Calculated properties

We ran HSE06+BSE on antiperovskite Na₃SeH and found that its binding energy of the lowest direct exciton is 0.359 eV, its energy of the lowest bright exciton is 3.646 eV and its refractive index at 589 nm with excitons is 2.407. We ran HSE06+BSE on KLiSO₄ (space group I4̄) and found that its binding energy of the lowest direct exciton is 1.822 eV and its refractive index at 589 nm with excitons is 1.520. In the lab, KLiSO4 (P63) shows a refractive index of 1.4717 (at 589 nm, along c, 298 K).